First-principles data

Within DFT (r2SCAN), a neutral Y-on-La antisite defect (YLa) (site 1 of 3) in Y$_{3}$La$_{5}$S$_{8}$ [R$\bar{3}$m] (supercell of 32 atoms) is found to have an average outward breathing displacement of the defect's nearest neighbours of -0.097 Å and a max. displacement of host atoms of 0.097 Å.

Within DFT (r2SCAN), a neutral C vacancy (VC) (next to 1 Hf and 5 Ta) in Ta$_{3}$HfC$_{4}$ [Cmmm] (supercell of 32 atoms) is found to have an average outward breathing displacement of the defect's nearest neighbours of 0.085 Å and a max. displacement of host atoms of 0.111 Å.

A neutral Ni-on-Co antisite in CoNi3Cu4 [P4mm] (32-atom cell) was studied in DFT (r2SCAN), where its average outward breathing displacement of the defect's nearest neighbours equals -0.002 Å and its max. displacement of host atoms equals 0.014 Å.

Within DFT (r2SCAN), a neutral In vacancy (VIn) in In$_{2}$AuNa$_{3}$ [Fd$\bar{3}$m] (supercell of 24 atoms) is found to have an average outward breathing displacement of the defect's nearest neighbours of -0.056 Å and a max. displacement of host atoms of 0.219 Å.